YNi4ZnAl2 (space group R-3m) | r2SCAN | states at the Fermi level per eV per atom of its element (Y 4d): 0.82 | states at the Fermi level per eV per atom of its element (Ni 3d): 0.43 | states at the Fermi level per eV per atom of its element (Zn 3d): 0.014 | states at the Fermi level per eV per atom of its element (Al 3p): 0.41